First-principles data

r²SCAN run on low-density a-InGaZnO4 (ρ = 5.53 g/cm³), O atom (bonded to 2 In and 1 Zn; 2.79 Å from the defect) at interstitial H (charge -1; as H on metal; nearest metals Zn at 1.6 Å, Zn at 1.7 Å, Zn at 2.9 Å, Zn at 3.1 Å and In at 3.3 Å) (remark: not checked against measurements; a learned potential made the glass; usually not the lowest form at this charge; without the cell's charged background, about 0.2 eV higher per unit of positive charge; with the core hole its sign may differ) finished: initial-state O 1s binding energy relative to the average for oxygen in the defect-free film = -0.41 eV, O 1s BE shift (initial state only, same atom, defective minus pristine) = -0.24 eV